DFT results

Compound	Symmetry	Case	Functional	Remark	Relative energy vs. the P3m1 ordering with 20% heteroatomic pairs [meV/atom]
SSeSn	P3m1	P3m1 ordered phase, 40% dissimilar pairs	HSEsol	doubtful: it includes the strain energy of another functional's geometry	2.782
CdMgO$_{4}$Zn$_{2}$	P3m1	P3m1 ordered phase, 10% dissimilar pairs	MACE-MPA-0 (machine-learned potential)	-	-0.070
CdHgS$_{4}$Zn$_{2}$	P3m1	P3m1 ordered phase, 10% dissimilar pairs	SevenNet-l3i5 (machine-learned potential)	-	-1.104